Ta2Se (space group P4/nmm)
functional: rev-vdW-DF2
density of states within about 0.2 eV of the Fermi level: 0.683 states/eV per atom

CoPtCu10 (space group C2/m)
functional: WC
magnetic moment: 0.10 μB per atom

Ca2ZrTiO6 (space group C2/m)
functional: r2SCAN
calculated band gap: 3.27 eV

Cd2Zn3S2Te3 (space group R3m), +0.8% biaxial strain in the (0001) plane
functional: HSE06
lowest optical phonon at the zone centre (negative if imaginary): 26.85 cm⁻¹

AgHg2GaTe4 (space group I-42m), +2.4% biaxial strain in (001), no Poisson relaxation
functional: HSEsol
calculated smallest direct gap: 0.415 eV
energy relative to the unstrained cell: 11.02 meV/atom
mean in-plane stress, positive in tension: 2.201 GPa

Cd2Zn3Se4Te (space group R3m)
functional: PBEsol
volume: 25.6 Å³ per atom

infinite-layer SrCuO2 (space group P4/mmm), +1.6% (001) biaxial strain
functional: HSE06
volume: 13.5 Å³ per atom

Rb2La2SSe3 (space group P3m1)
functional: evGW0@r2SCAN
calculated band gap: 3.70 eV